At the DFT-r2SCAN level, largely disordered Al3Cu on amorphous ZrO2 with 2 O/nm² between them (remark: a learned potential made the glass; this method failed its lab check) shows a WF_eff of 3.711 eV. According to DFT-r2SCAN, amorphous HfO<sub>2</sub> with a crystalline WZrC<sub>2</sub> metal gate, with 7 interfacial O atoms per nm² (remark: a learned potential made the glass) has an electrode work function (WF) after interface cleavage of 5.073 eV. At the DFT-r2SCAN level, ScRh deposited on 6H-SiC(000-1) shows an energy per unit interface area of 1.69 J m-2. At the r2SCAN+rVV10 level, a Cu<sub>3</sub>Au(111)/OsO<sub>2</sub>(110) stack shows an interfacial work of separation of 1.74 J m-2, a W<sub>ad</sub> (capped at 2γ_metal) of 1.74 J m-2, an equilibrium contact angle of 86 degrees and an interface distance d<sub>int</sub> of 1.53 Å. At the a dielectric-dependent hybrid + SOC level, Y0.5Bi0.5Ga0.5Lu0.5O3/AgTaO3 on AgTaO3(001) (remark: this method failed a lab check: barrier for electrons) shows a conduction band offset (AgTaO<sub>3</sub> relative to Y<sub>0.5</sub>Bi<sub>0.5</sub>Ga<sub>0.5</sub>Lu<sub>0.5</sub>O<sub>3</sub>) of -1.223 eV. At the r2SCAN+rVV10 level, cubic RuAl(100)/cubic KCl(100) (remark: this method failed a lab check: work of separation) shows an interfacial work of separation of 0.79 J m-2. According to r2SCAN+rVV10 with HSE06 band edges, cubic YNi<sub>2</sub>(100) deposited on tetragonal Zr<sub>3</sub>GeO<sub>8</sub>(001) (remark: this method failed a lab check: a barrier's change between two metals on one substrate) has an n-SBH of 1.82 eV and a p-SBH of 3.90 eV. At the r2SCAN+rVV10 level, F-43m AlP(110) on Pna21 ZnGeN2(010) shows an interfacial work of separation of 1.78 J m-2, a minimum distance across the interface d<sub>min</sub> of 1.76 Å and an interface dipole of 0.35 eV. At the DFT-r2SCAN level, Ta<sub>2</sub>B deposited on ZnO(000-1) shows an energy per unit interface area of -0.92 J m-2. According to r2SCAN+rVV10, orthorhombic PbZrO<sub>3</sub>(001) (distorted by relaxation)/cubic Fe(100) (remark: this method missed its lab check) has a film material's bulk k-value (static, out-of-plane) of 89.1 and a bulk electronic dielectric constant of the film material normal to the interface of 5.72. At the r2SCAN+rVV10 level, F-43m ScAuSn(100) on I4/mmm Ca4P2O(001) shows an interfacial work of separation of 1.58 J m-2, a minimum distance across the interface d<sub>min</sub> of 2.81 Å and an interface dipole of 2.08 eV. According to HSE06 + SOC, the MgS<sub>0.3125</sub>Te<sub>0.6875</sub>–Hg<sub>0.25</sub>Cd<sub>0.75</sub>Se heterointerface on a (001) GaSb substrate has a conduction band offset (Hg<sub>0.25</sub>Cd<sub>0.75</sub>Se relative to MgS<sub>0.3125</sub>Te<sub>0.6875</sub>) of -1.822 eV, a valence band offset (MgS<sub>0.3125</sub>Te<sub>0.6875</sub> relative to Hg<sub>0.25</sub>Cd<sub>0.75</sub>Se) of 0.040 eV, a theoretical band gap E<sub>g</sub> of MgS<sub>0.3125</sub>Te<sub>0.6875</sub> of 2.700 eV and a theoretical band gap E<sub>g</sub> of Hg<sub>0.25</sub>Cd<sub>0.75</sub>Se of 0.918 eV. At the r2SCAN with HSE06 band edges level, Mg<sub>2</sub>La deposited on InP(001) (remark: this method failed its lab check) shows an n-SBH of 0.05 eV and a p-SBH of 1.29 eV. At the r2SCAN+rVV10 with HSE06 band edges level, a Ga(010)/LaScO<sub>3</sub>(100) stack shows an n-SBH of 2.05 eV. At the r2SCAN with HSE06 band edges level, ScCu deposited on GaN(0001) (remark: this method failed its lab check) shows an n-SBH of 0.59 eV and a p-SBH of 2.56 eV. At the r2SCAN+rVV10 with HSE06 band edges level, Fm-3m LaSe(100) on Pm-3m Ca3PN(100) (remark: this method failed a lab check: a barrier's change between two metals on one substrate) shows an n-SBH of 0.45 eV and a p-SBH of 1.17 eV. According to dielectric-dependent PBE0, amorphous Ta0.6Ge0.4O2.3 on 4H-SiC (remark: a learned potential made the glass) has a theoretical insulator bandgap E<sub>g</sub> of 6.258 eV. According to r2SCAN+rVV10, cubic Pt(100)/cubic TiC(100) has an interfacial work of separation of 3.61 J m-2, a minimum distance across the interface d<sub>min</sub> of 2.11 Å and a contact potential of 1.23 eV. At the r2SCAN+rVV10 with HSE06 band edges level, an InSe/PtTeS heterobilayer shows a conduction band offset (InSe relative to PtTeS) of 1.078 eV. At the r2SCAN+rVV10 level, P6/mmm TiB2(10-11) on Ia-3 In2O3(110) shows a minimum distance across the interface d<sub>min</sub> of 1.42 Å and an interface dipole of 0.63 eV. According to r2SCAN+rVV10, cubic SrTiO<sub>3</sub>(100)/cubic TaRuSb(100) has an interfacial work of separation of 1.67 J m-2, a minimum distance across the interface d<sub>min</sub> of 1.91 Å and an interface dipole of -0.17 eV. According to r2SCAN+rVV10, rhombohedral RbDyO<sub>2</sub>(10-14)/rhombohedral Bi<sub>2</sub>Te<sub>3</sub>(0001) has an interfacial work of separation of 0.31 J m-2, a minimum distance across the interface d<sub>min</sub> of 3.50 Å and an interface dipole of -0.80 eV. According to r2SCAN with HSE06 band edges, amorphous HfO<sub>2</sub> with a largely disordered AlPt metal gate, with 2 interfacial O atoms per nm² (remark: a learned potential made the glass; doubtful) has a p-SBH of 3.97 eV. At the r2SCAN+rVV10 level, a CuAu(101)/VSi<sub>2</sub>(11−21) stack shows an interfacial work of separation of 2.57 J m-2, a W<sub>ad</sub> (capped at 2γ_metal) of 2.57 J m-2 and an interface distance d<sub>int</sub> of 1.90 Å. According to r2SCAN+rVV10 with HSE06 band edges, Cu(111) on SnO2(100) (rutile structure) has an n-SBH of -0.15 eV. Experiment gives Cu on SnO2 a Schottky barrier for electrons of 0.47 eV (298 K, photoresponse). At the r2SCAN+rVV10 level, a Tl(0001)/YF<sub>3</sub>(111) stack (remark: this method failed a lab check: a work of adhesion's change between two substrates) shows an interfacial work of separation of 0.35 J m-2, a W<sub>ad</sub> (capped at 2γ_metal) of 0.35 J m-2 and an equilibrium contact angle of 104 degrees. At the r2SCAN+rVV10 with HSE06 band edges level, the Al(111)/single-layer HfS<sub>2</sub> contact (remark: this method failed a lab check: a barrier's change between two contacts, against spectra) shows an n-SBH of 0.29 eV and a p-SBH of 1.763 eV. At the r2SCAN with HSE06 band edges level, Zr5Si3 on CdSe(000-1) (remark: this method failed a lab check: a barrier's change between two contacts on one III–V crystal; this method failed a lab check: a barrier's change between two nitrides or other such compounds on Si or Ge) shows an n-SBH of 0.34 eV and a p-SBH of 1.08 eV. According to r2SCAN+rVV10, hexagonal TaB<sub>2</sub>(10-11)/orthorhombic HfSi(110) has an interfacial work of separation of 2.71 J m-2, a minimum distance across the interface d<sub>min</sub> of 2.17 Å and a contact potential of 0.73 eV. At the HSE06 + SOC level, the Ge–Al<sub>0.8125</sub>Ga<sub>0.1875</sub>As<sub>0.875</sub>P<sub>0.125</sub> heterointerface on a (110) Ge substrate (remark: this method failed a lab check: barrier for electrons) shows a conduction band offset (Al<sub>0.8125</sub>Ga<sub>0.1875</sub>As<sub>0.875</sub>P<sub>0.125</sub> relative to Ge) of 0.086 eV. At the r2SCAN+rVV10 level, an In(101)/polar orthorhombic hafnia-structured ZrO<sub>2</sub>(110) stack shows an interface distance d<sub>int</sub> of 2.45 Å. According to r2SCAN+rVV10, P4/nmm ZrS(001) on P-3m1 La2O2S(01-11) has a minimum distance across the interface d<sub>min</sub> of 2.06 Å and an interface dipole of 0.46 eV.